With DFT-PBEsol, we obtain for nitrogen on the sulfur site in rhombohedral CdBe3SSe3 (R3m, #160) (1 out of 4) a substitution energy of 1.90 eV.
Calculations on the (11-20) surface plane of rhombohedral ordered Mg0.5Zn0.5O (R3m, #160) (8.2 Å thin film) with DFT (r2SCAN) yield an electron affinity of 3.42 eV.
Calculations on YScAlN3 (P3m1) with PET-OMat-S (machine-learned potential) yield a volume of 11.5 Å³/atom.
With PW91, we obtain for the (11-20) surface of BaCaF4 (R-3m) (4.1 Å film) an ionization energy of 6.91 eV.
Calculations on a 2D sheet of hexagonal NbSeTe (P63mc, #186) (2-layer-thick film) with PBE+rVV10L (remark: doubtful) yield a work function of 5.06 eV.
With Buckingham (force field), we obtain for the (001) surface plane of rutile (TiO2) (5.9 Å thin film) a surface energy of 2.33 J/m2. As measured, TiO2 (rutile, P42/mnm) has a mean surface energy of 2.2 J/m² (anhydrous surface).
With PET-OMat-S (machine-learned potential), we obtain for a neutral Pb vacancy (next to 6 S) in Pb2SnS2Se (P3m1) (under +1% of biaxial strain in the (0001) plane, 24-atom cell, from the pure elements) a defect formation energy of 1.21 eV.
Calculations on ZnO with HSE06@PBE yield a calculated widest gap near the Fermi level of 2.457 eV and a calculated gap between filled and empty levels of 2.457 eV. Experimentally, it has a band gap of 3.3 eV (adamantine, 300 K).